Computed values

formula, space group, system, theory, remark, result
TaSr2N3(0 0 1) surface, "C2/c, no. 15", d_slab = 6.2 Å, DFT-PBEsol, -, valence band maximum below the vacuum level 3.87 eV
beta-Nb2C, P-31m, -, DFT (r2SCAN), -, electronic DOS in a window of about ±0.4 eV centered on the Fermi energy 0.447 states/eV per atom
NiVGe, "Pnma, no. 62", -, PBEsol+DMFT, -, largest long-lived d-shell local moment in the paramagnetic state 0.434 μB; instantaneous d-shell moment (maximum over sites) 1.978 μB; mass enhancement factor 1.433
Mg2BaS3, "Immm, no. 71", -, DFT (r2SCAN), -, electron effective mass m* 0.45 m₀
Cd2RaSb2, "P-3m1, no. 164", -, hybrid DFT (HSE06), -, lattice parameter a 4.845 angstrom; cell parameter along the c axis 8.356 angstrom; density 6.786 g/cm^3; nearest-neighbor distance averaged over all atoms 3.055 angstrom; separation of the closest pair of atoms 2.920 angstrom
Cu2HgSnTe4, I-42m, -, PBEsol+D3(BJ), doubtful: it includes the strain energy of another functional's geometry, ΔEf -0.03 eV/atom
RhSrPF, "P4/nmm, no. 129", "S_P defect, 1-in-8 replacement", MACE-MPA-0 (machine-learned potential), -, substitution energy -0.17 eV
SnTaTi, "I4/mmm, no. 139", -, DFT (r2SCAN), -, electronic DOS in a window of about ±0.2 eV centered on the Fermi energy 0.559 states/eV per atom
HgCd5O6(0 1 0) surface, "C2/m, no. 12", d_slab = 15.0 Å, hybrid DFT (HSE06), -, workfunction 5.09 eV
AlLiSe2, "I-42d, no. 122", -, hybrid DFT (HSE06), -, electron effective mass m* 0.39 m₀
TiAgAl2, I-4m2, "(100) surface, 3.9 Å film", DFT (r2SCAN), -, electronic DOS in a window of about ±0.2 eV centered on the Fermi energy 1.270 states/eV per atom
Zr2HfS4Se2, "P3m1, no. 156", -, r2SCAN+D3(BJ), -, lattice parameter a 3.700 angstrom; cell parameter along the c axis 17.89 angstrom
FrCuF3, I4/mcm, -, PET-MAD-S 1.6 (machine-learned potential), -, K0 42 GPa
InPd4Sb3, Imm2, -, r2SCAN+SOC, -, electronic DOS in a window of about ±0.2 eV centered on the Fermi energy 0.424 states/eV per atom
Ba4Au5Ge3, Cm, "neutral Ge vacancy (next to 3 Au), 36-atom cell", DFT-PBEsol, -, electronic DOS in a window of about ±0.4 eV centered on the Fermi energy 0.424 states/eV per atom
Nb2ZrC2(1 0 0) surface, "Immm, no. 71", d_slab = 4.8 Å, hybrid DFT (HSE06), -, electronic DOS in a window of about ±0.2 eV centered on the Fermi energy 0.529 states/eV per atom
Ta7Mo, Pmmm, "neutral Ta vacancy (site 4 of 5), 32-atom cell", DFT (r2SCAN), doubtful: the result may have an error that comes from the set-up or the analysis, average displacement of first-nearest-neighbor atoms away from the defect site -0.042 angstrom
AlFeMnNb(1 1 0) surface, "F-43m, no. 216", d_slab = 10.4 Å, DFT (LDA), -, electronic DOS in a window of about ±0.2 eV centered on the Fermi energy 1.010 states/eV per atom; near-EF spin polarization -33.63 %; maximum local spin moment 2.385 μB
CuCaBaO3, "P-1, no. 2", "K_Ba defect, 1-in-6 replacement", HISS, -, electronic DOS in a window of about ±0.4 eV centered on the Fermi energy 0.077 states/eV per atom
NiRu2Ba3O9, "P-3m1, no. 164", "Re_Ru defect, 1-in-4 replacement", AM05, "not the ground state; doubtful: the moment doesn't fit the electron count, so bands are partly filled on this k-mesh", theoretical HOMO-LUMO energy gap ΔEHL 0.000 eV
La2AlSi, Pmc21, "(010) surface, 18.2 Å film", DFT-PBEsol, -, electronic DOS in a window of about ±0.2 eV centered on the Fermi energy 1.105 states/eV per atom
CaGe2As2, "R-3m, no. 166", "isolated sheet, 1-layer slab", rVV10, -, ΔEf -0.32 eV/atom
TiK2Br4I2(0 0 1) surface, "C2/m, no. 12", d_slab = 18.7 Å, TPSS, -, theoretical smallest valence-to-conduction band gap at the same k-point 1.427 eV
Ag2CsBrCl2, "Cmcm, no. 63", -, rev-vdW-DF2, doubtful: it includes the strain energy of another functional's geometry, ΔEf -1.04 eV/atom
Ta4In, C2/m, "(100) surface, 20.3 Å film", r2SCAN+SOC, -, electronic DOS in a window of about ±0.2 eV centered on the Fermi energy 0.992 states/eV per atom
As3Se2, "R-3m, no. 166", "neutral V_Se defect, 35 atoms per supercell", rVV10, -, electronic DOS in a window of about ±0.4 eV centered on the Fermi energy 0.403 states/eV per atom
Ga5PAs3Sb, Cm, "S substituting for Sb, 1 in 5", hybrid DFT (HSE06), doubtful: it includes the strain energy of another functional's geometry, substitution energy 0.19 eV
Ga6YLa2, "R-3m, no. 166", -, WC, -, electronic DOS in a window of about ±0.4 eV centered on the Fermi energy 0.523 states/eV per atom
InZn2PN4, "Pmn21, no. 31", "Zr_In defect, 1-in-4 replacement", SOGGA, doubtful: it includes the strain energy of another functional's geometry, substitution energy -1.79 eV
CsICl6, R-3m, -, DFT-PBEsol, -, directionally averaged hole effective mass (harmonic mean) 0.857 m₀; median optical excitation energy 4.190 eV
Pt2VS3Se3, "Cm, no. 8", -, r2SCAN+D3(BJ), -, average layer-to-layer distance 5.569 angstrom
ZnInScSe3(0 1 0) surface, "P21/m, no. 11", d_slab = 7.8 Å, hybrid DFT (HSE06), doubtful: it includes the strain energy of another functional's geometry, surface energy per unit area 0.39 J m⁻²